First-principles data

* Y2PSe [R-3m, no. 166]: r2SCAN intraband plasma frequency 4.56 eV, RMS Fermi velocity 7.48 ×10⁵ m/s, product of resistivity and mean free path 18.3 ×10⁻¹⁶ Ω m², smallest intraband plasma frequency 3.84 eV, ħω_p (max) 4.88 eV, electrical resistivity times electron mean free path (ρ·λ) for transport along the best axis 16.1 ×10⁻¹⁶ Ω m²